First-principles data

We ran r2SCAN with HSE06 band edges on interstitial K in cubic Sc2O3 (Ia-3) (with the pure elements as reservoirs) (remark: a lower state may be missing; not checked against measurements) and found that its defect formation energy at mid-gap is 3.61 eV and its thermodynamically stable charge state at EF = E_VBM + Eg/2 is 1 e.

We ran HSE on silicon on the zinc site in MgSe8Zn7 (F-43m, #216) (ordered alloy, 24g site, 4 Se nearest neighbours at a mean 2.46 Å, elemental reservoirs) (remark: not checked against measurements) and found that its defect formation energy at mid-gap is 2.10 eV, its thermodynamically stable charge state at EF = E_VBM + Eg/2 is 2 e, its charge-state +2 formation energy (EF at the VB maximum) is -0.40 eV and its charge-state 0 formation energy (EF at the VB maximum) is 3.19 eV.

We ran r2SCAN+rVV10 with HSE06 band edges on strontium on the molybdenum site in 2H-molybdenum(IV) selenide (P6_3/mmc, #194) (chemical potentials referenced to the elemental phases) (remark: not converged with the cell's size; not checked against measurements) and found that its defect formation energy at mid-gap is 2.58 eV and its thermodynamically stable charge state at EF = E_VBM + Eg/2 is -1 e.

We ran HSE on interstitial silver in wurtzite indium mononitride (chemical potentials referenced to the elemental phases) (remark: an unsure finite-size correction; a lower state may be missing; not checked against measurements) and found that its defect formation energy at mid-gap is 2.86 eV, its thermodynamically stable charge state at EF = E_VBM + Eg/2 is 1 e and its charge-state +1 formation energy (EF at the VB maximum) is 2.52 eV.

When bismuth on the indium site in AlInP2 (P-4m2, #115) (chemical potentials referenced to the elemental phases) is calculated with HSE (remark: not checked against measurements), the defect formation energy at mid-gap is 2.25 eV, the thermodynamically stable charge state at EF = E_VBM + Eg/2 is 0.00 e, the charge-state +2 formation energy (EF at the VB maximum) is 0.84 eV, the charge-state +1 formation energy (EF at the VB maximum) is 1.30 eV and the charge-state 0 formation energy (EF at the VB maximum) is 2.25 eV.

When nickel on the hafnium site in CdI2-type hafnium(IV) sulfide (chemical potentials referenced to the elemental phases) is calculated with r2SCAN+rVV10 with HSE06 band edges (remark: not checked against measurements), the defect formation energy at mid-gap is 5.54 eV and the thermodynamically stable charge state at EF = E_VBM + Eg/2 is -1 e.

We ran r2SCAN with HSE06 band edges on rhenium on the cerium site in ceria (ceric oxide) (Fm-3m, #225) (chemical potentials referenced to the elemental phases) (remark: not checked against measurements) and found that its defect formation energy at mid-gap is 5.93 eV and its thermodynamically stable charge state at EF = E_VBM + Eg/2 is 3 e.

We ran rev-vdW-DF2 with HSE06 band edges on interstitial argon in rhombohedral dibismuth tritelluride (chemical potentials referenced to the elemental phases) (remark: a lower state may be missing; not converged with the cell's size; not checked against measurements) and found that its defect formation energy at mid-gap is 1.99 eV and its thermodynamically stable charge state at EF = E_VBM + Eg/2 is 0.00 e.

When yttrium on the aluminum site in Al3InP4 (P-43m, #215) (ordered alloy, chemical potentials referenced to the elemental phases) is calculated with HSE (remark: a hybrid suits this metal reservoir poorly; not checked against measurements), the defect formation energy at mid-gap is -0.31 eV, the thermodynamically stable charge state at EF = E_VBM + Eg/2 is 0.00 e and the charge-state 0 formation energy (EF at the VB maximum) is -0.31 eV.

We ran r2SCAN with HSE06 band edges on zinc on the gallium site in AlGa3P4 (P-43m, #215) (ordered alloy, chemical potentials referenced to the elemental phases) (remark: not checked against measurements) and found that its defect formation energy at mid-gap is 0.40 eV and its thermodynamically stable charge state at EF = E_VBM + Eg/2 is -1 e.

We ran rev-vdW-DF2 with HSE06 band edges on interstitial platinum in zinc telluride (ZnTe) (F-43m, #216) (chemical potentials referenced to the elemental phases) (remark: a lower state may be missing; not checked against measurements) and found that its defect formation energy at mid-gap is 1.56 eV and its thermodynamically stable charge state at EF = E_VBM + Eg/2 is 0.00 e.

When hafnium on the magnesium site in MgO2Zn (Pmc2_1, #26) (ordered alloy, chemical potentials referenced to the elemental phases) is calculated with r2SCAN with HSE06 band edges (remark: not checked against measurements), the defect formation energy at mid-gap is -2.77 eV and the thermodynamically stable charge state at EF = E_VBM + Eg/2 is 2 e.

When palladium on the magnesium site in magnesium aluminium oxide spinel (chemical potentials referenced to the elemental phases) is calculated with HSE (remark: a hybrid suits this metal reservoir poorly; not checked against measurements), the defect formation energy at mid-gap is 7.04 eV, the thermodynamically stable charge state at EF = E_VBM + Eg/2 is 0.00 e, the charge-state +2 formation energy (EF at the VB maximum) is 4.50 eV, the charge-state +1 formation energy (EF at the VB maximum) is 4.76 eV, the charge-state 0 formation energy (EF at the VB maximum) is 7.04 eV and the charge-state -1 formation energy (EF at the VB maximum) is 11.16 eV.

When Be on Zr's site in PbZrO3 (Pbam) (with the pure elements as reservoirs) is calculated with HSE (remark: a hybrid suits this metal reservoir poorly; not checked against measurements), the defect formation energy at mid-gap is 4.84 eV, the thermodynamically stable charge state at EF = E_VBM + Eg/2 is -2 e, the charge-state 0 formation energy (EF at the VB maximum) is 7.57 eV and the charge-state -2 formation energy (EF at the VB maximum) is 8.77 eV.

When cadmium on the lithium site in ferroelectric lithium metaniobate (chemical potentials referenced to the elemental phases) is calculated with rev-vdW-DF2 with HSE06 band edges (remark: not checked against measurements), the defect formation energy at mid-gap is 2.07 eV and the thermodynamically stable charge state at EF = E_VBM + Eg/2 is 1 e.

When interstitial nickel in monoclinic diarsenic tritelluride (chemical potentials referenced to the elemental phases) is calculated with r2SCAN+rVV10 with HSE06 band edges (remark: a lower state may be missing; not checked against measurements), the defect formation energy at mid-gap is 0.18 eV and the thermodynamically stable charge state at EF = E_VBM + Eg/2 is 0.00 e.

We ran r2SCAN with HSE06 band edges on gadolinium on the hafnium site in hafnium(IV) silicate (HfSiO4) (I4_1/amd, #141) (chemical potentials referenced to the elemental phases) (remark: the guest's 4f shell is frozen; not checked against measurements) and found that its defect formation energy at mid-gap is 0.73 eV and its thermodynamically stable charge state at EF = E_VBM + Eg/2 is -1 e.

We ran rev-vdW-DF2 with HSE06 band edges on palladium on the zirconium site in hafnium zirconate (HfZrO4) (P-1, #2) (ordered alloy, chemical potentials referenced to the elemental phases) (remark: not checked against measurements) and found that its defect formation energy at mid-gap is 10.18 eV and its thermodynamically stable charge state at EF = E_VBM + Eg/2 is -2 e.

We ran HSE on sodium on the zinc site in MgSe4Zn3 (P-43m, #215) (ordered alloy, chemical potentials referenced to the elemental phases) (remark: a lower state may be missing; not checked against measurements) and found that its defect formation energy at mid-gap is 0.57 eV, its thermodynamically stable charge state at EF = E_VBM + Eg/2 is -1 e, its charge-state +1 formation energy (EF at the VB maximum) is 1.67 eV, its charge-state 0 formation energy (EF at the VB maximum) is 1.69 eV and its charge-state -1 formation energy (EF at the VB maximum) is 1.89 eV.

We ran rev-vdW-DF2 with HSE06 band edges on tellurium on the arsenic site in Al4AsSb3 (P-43m, #215) (ordered alloy, chemical potentials referenced to the elemental phases) (remark: not checked against measurements) and found that its defect formation energy at mid-gap is 0.37 eV and its thermodynamically stable charge state at EF = E_VBM + Eg/2 is 1 e.

When interstitial palladium in zinc-blende boron monophosphide (F-43m, #216) (chemical potentials referenced to the elemental phases) is calculated with r2SCAN with HSE06 band edges (remark: a lower state may be missing; not checked against measurements), the defect formation energy at mid-gap is 5.72 eV and the thermodynamically stable charge state at EF = E_VBM + Eg/2 is 0.00 e.

When interstitial ruthenium in AlGaSb2 (P-4m2, #115) (ordered alloy, chemical potentials referenced to the elemental phases) is calculated with rev-vdW-DF2 with HSE06 band edges (remark: a lower state may be missing; not checked against measurements), the defect formation energy at mid-gap is 2.40 eV and the thermodynamically stable charge state at EF = E_VBM + Eg/2 is 0.00 e.

When iodine on the phosphorus site in zinc-blende aluminum monophosphide (chemical potentials referenced to the elemental phases) is calculated with r2SCAN with HSE06 band edges (remark: not converged with the cell's size; not checked against measurements), the defect formation energy at mid-gap is 1.90 eV and the thermodynamically stable charge state at EF = E_VBM + Eg/2 is 2 e.

When chlorine on the tellurium site in zinc-blende cadmium(II) telluride (chemical potentials referenced to the elemental phases) is calculated with HSE (remark: not checked against measurements), the defect formation energy at mid-gap is -0.48 eV, the thermodynamically stable charge state at EF = E_VBM + Eg/2 is 1 e and the charge-state +1 formation energy (EF at the VB maximum) is -1.27 eV.